With r2SCAN, we obtain for NASICON-type O12P3Ti2Tl (T = 300 K) a median free path ℓ of the phonons that carry heat of 2.7 nm and a median τ_ph (heat carriers) of 1.1 ps. With r2SCAN, we obtain for IrNi6Zn in P4/mmm, no. 123 an electric field gradient V_zz at Ir of -0.93 ×10²¹ V/m², an asymmetry parameter of the electric field gradient at Ir of 0.00, an Ir quadrupolar coupling constant C_Q (absolute value) of 18.4 MHz and a maximum iridium nuclear quadrupole resonance (NQR) frequency of 9.19 MHz.